| formula | system | method | remark | result |
|---|---|---|---|---|
| As substituting for one Co atom at a depth of 3.8 Å in Si-terminated CoSi2(111) | - | rev-vdW-DF2 | - | z(As) − z(top atoms of clean surface) -3.59 Å; off-site relaxation distance of arsenic 0.19 Å; As–Si NN distance 2.54 Å; AIM atomic charge q_As -1.00 e; max. host atom displacement 0.54 Å |
| Si/Ti-terminated TiSi(210) with one Si atom 3.4 Å below the surface replaced by As | axes b < c < a | rev-vdW-DF2 | - | z(As) − z(top atoms of clean surface) -3.31 Å; off-site relaxation distance of arsenic 0.07 Å; As–Si NN distance 2.50 Å; As–Ti NN distance 2.51 Å; AIM atomic charge q_As -1.36 e; max. host atom displacement 0.08 Å |
| As_Al defect 5.5 Å beneath the Al-terminated (110) surface of γ-TiAl | hkl relative to the axes of the 4-atom unit cell | rev-vdW-DF2 | - | z(As) − z(top atoms of clean surface) -5.54 Å; off-site relaxation distance of arsenic 0.00 Å; As–Ti NN distance 2.80 Å; As–Al NN distance 2.81 Å; AIM atomic charge q_As -1.57 e; max. host atom displacement 0.06 Å |
| one As atom filling a single Si vacancy in the top atomic layer of the Si-terminated (011) facet of PtSi | lattice constants ordered b < a < c | rev-vdW-DF2 | - | z(As) − z(top atoms of clean surface) 0.21 Å; off-site relaxation distance of arsenic 0.21 Å; As–Pt NN distance 2.57 Å; As–Si NN distance 2.85 Å; AIM atomic charge q_As 0.21 e; max. host atom displacement 0.05 Å |
| As in place of one Rh atom 0.5 Å below the Si-terminated MnP-type RhSi(011) surface | axes b < a < c, As relaxes off the site | rev-vdW-DF2 | metastable, as the impurity lies lower away from the site | z(As) − z(top atoms of clean surface) 0.87 Å; off-site relaxation distance of arsenic 1.63 Å; As–Si NN distance 2.43 Å; As–Rh NN distance 2.51 Å; AIM atomic charge q_As -0.34 e; max. host atom displacement 0.91 Å |
| As-doped Mo(100) (one substitutional dopant, site 4.6 Å below the surface) | - | rev-vdW-DF2 | - | z(As) − z(top atoms of clean surface) -4.59 Å; off-site relaxation distance of arsenic 0.01 Å; As–Mo NN distance 2.72 Å; AIM atomic charge q_As -0.68 e; max. host atom displacement 0.06 Å |
| As in place of one Ru atom 2.1 Å below the Ru(0001) surface | - | rev-vdW-DF2 | - | z(As) − z(top atoms of clean surface) -2.07 Å; off-site relaxation distance of arsenic 0.02 Å; As–Ru NN distance 2.59 Å; AIM atomic charge q_As 0.04 e; max. host atom displacement 0.06 Å |
| As-doped Rh(110) (one substitutional dopant, site 1.2 Å below the surface) | As shifts off the site during geometry optimization | rev-vdW-DF2 | - | z(As) − z(top atoms of clean surface) 0.59 Å; off-site relaxation distance of arsenic 1.79 Å; As–Rh NN distance 2.40 Å; AIM atomic charge q_As 0.18 e; max. host atom displacement 0.04 Å |